Simulation summary

According to r²SCAN, La3MgAlS7 (P63) (remark: without LO-TO splitting) has a highest optical phonon frequency at Γ of 475 cm⁻¹.